Calculated properties

rhombohedral H₄GeNCl₃ (space group R3, No. 146); HSE06+D3 (remark: without LO-TO splitting); highest optical phonon frequency at Γ 3458 1/cm
orthorhombic AlZn₂Au₃ (space group Cmmm, No. 65), at 5 GPa; PET-OMat-S (machine-learned potential) (remark: without LO-TO splitting); highest optical phonon frequency at Γ 260 1/cm
cubic diamond (carbon); DFT-r2SCAN (remark: without LO-TO splitting); highest optical phonon frequency at Γ 1323 1/cm [experiment: highest zone-centre phonon 1332 cm⁻¹ (diamond, single crystal, T2g, Raman)]
orthorhombic ZnZr₂N (space group Cmcm, No. 63); DFT-PBEsol (remark: without LO-TO splitting); highest optical phonon frequency at Γ 549 1/cm
tetragonal Al₂VZr (space group I4/mmm, No. 139); DFT-r2SCAN (remark: without LO-TO splitting); highest optical phonon frequency at Γ 323 1/cm
SbBr3 (space group P-1), at 1 GPa; r2SCAN+D3(BJ) (remark: without LO-TO splitting); highest optical phonon frequency at Γ 223 1/cm
orthorhombic AgLuBaSe₃ (space group Cmcm, No. 63); DFT-r2SCAN (remark: without LO-TO splitting); highest optical phonon frequency at Γ 184 1/cm
CdZnTe2 (space group P-4m2); DFT-r2SCAN (remark: without LO-TO splitting); highest optical phonon frequency at Γ 181 1/cm
orthorhombic Ga₃BP₃Sb (space group Amm2, No. 38); DFT-PBEsol (remark: without LO-TO splitting); highest optical phonon frequency at Γ 619 1/cm
tetragonal V₂ScLuO₈ (space group I4̄, No. 82); DFT-PBEsol (remark: without LO-TO splitting); highest optical phonon frequency at Γ 824 1/cm
cubic Pt₃Nb (space group Pm3̄m, No. 221), fixed NbRh₃ cell; DFT-HSE06 (remark: without LO-TO splitting); highest optical phonon frequency at Γ 219 1/cm
monoclinic ordered SrBr₀.₇₅Cl₁.₂₅ (space group Pm, No. 6), under +5.4% shear between [100] and [010]; DFT-r2SCAN (remark: without LO-TO splitting); highest optical phonon frequency at Γ 203 1/cm